Simulation summary

Compound  System  Method  Remark  ¹⁷O quadrupolar coupling constant C_Q [MHz]
low-density a-InGaZnO4 (ρ = 5.24 g/cm³)  O atom (bonded to 2 In, 1 Ga and 1 Zn; to 1 In, 1 Ga and 1 Zn without the defect; 2.84 Å from the defect) at interstitial H (charge -1; as H on metal; nearest metals In at 1.7 Å, Ga at 3.1 Å, Ga at 3.5 Å, Zn at 3.7 Å and Ga at 3.7 Å)  LAK on r2SCAN geometries  such values missed their lab check; a learned potential made the glass; usually not the lowest form at this charge  -2.68